Calculated properties

GW (G0W0@r2SCAN) predicts that ordered ZnTe0.8Se0.2 (I-4) (start: r²SCAN) has a theoretical band gap of 2.42 eV.
r2SCAN+U gives manganese(II) phosphate (Mn3(PO4)2) (P21/c) a theoretical band gap of 3.54 eV.
rev-vdW-DF2 gives La6(NH2)2As5 (C2/m) a theoretical band gap of 0.00 eV.
r²SCAN gives CuInPb2 (I4/mcm) a theoretical band gap of 0.00 eV.
r²SCAN predicts that Ta2Co2AlGe (P-4m2) has a theoretical band gap of 0.00 eV.
r²SCAN predicts that Fe2CoPd3 (P4/mmm) has a theoretical band gap of 0.00 eV.
HSE06 predicts that SrIn2I8 (C2/m) has a theoretical band gap of 2.58 eV.
HSE06 predicts that LiBiTeO6 (P42nm) has a theoretical band gap of 1.70 eV.
HSE06 gives NaBa2AgTe2F2 (P-4m2) a theoretical band gap of 2.76 eV.
HSE06 predicts that Li3CuO2 (P42/mcm) has a theoretical band gap of 3.13 eV.
HSE06 predicts that BiAsO3 (P21/c) has a theoretical band gap of 3.94 eV.
HSE06 gives Rb2MgCl4 (I4/mmm) a theoretical band gap of 6.16 eV.
HSE06 gives Mn12Ge11O33(CO3) (P1) a theoretical band gap of 2.28 eV.
HSE06 predicts that TlInTeO6 (P321) has a theoretical band gap of 1.96 eV.
HSE06 gives LiSi2BO6 (C2) a theoretical band gap of 7.85 eV.
HSE06 predicts that hexagonal YGaO3 (P63cm) has a theoretical band gap of 4.74 eV.
r2SCAN+rVV10 predicts that Sr3GeSi2O9 (C2/c) has a theoretical band gap of 4.72 eV.
r2SCAN+rVV10 gives Cs4ICl3 (P4/mmm) a theoretical band gap of 4.56 eV.
HSE06 gives potassium triniobate (KNb3O8) (P21/m) a theoretical band gap of 3.95 eV. Experimentally, KNb3O8 (Cmcm) has an optical gap of 3.06 eV (solid-state synthesis, photocatalyst powder).
r2SCANh gives Cu14Hg3Si7Se24 (P1) a theoretical band gap of 0.69 eV.
HSE06 gives ordered Na1.5Li0.5WMo2Se4 (P-1) a theoretical band gap of 1.79 eV.
HSE06 gives ordered Mg0.5Zn0.5HfN2 (R3m) a theoretical band gap of 2.22 eV.
HSE06 predicts that Mg7Zn3O10 (Pmmn) has a theoretical band gap of 4.51 eV.
r2SCANh predicts that K4Cu2Te2S (C2/c) has a theoretical band gap of 2.89 eV.